Calculated properties

ordered K0.5Li1.5TlI1.5Br1.5 (space group Cm) was studied in PBE (remark: doubtful: it includes the strain energy of another functional's geometry), where its formation energy referenced to the R3m phases of TlLiIBr and KLiIBr equals -1.170 meV per atom.